Computed values

Within PBEsol on HSE06 geometries, the Se–vacancy pair (Se_Si–V_Si) in diamond cubic silicon (charge 0, spin 1, about C3v symmetry, nucleus: Si with 3 Si at 2.35 to 2.37 Å, with the most spin, mean of 3 alike) (remark: the ground state is unsure; the isotropic part lacks core polarization) is found to have an isotropic ²⁹Si hyperfine coupling a of -198 MHz and an axial ²⁹Si hyperfine coupling b (A∥ = a + 2b) of -14.1 MHz.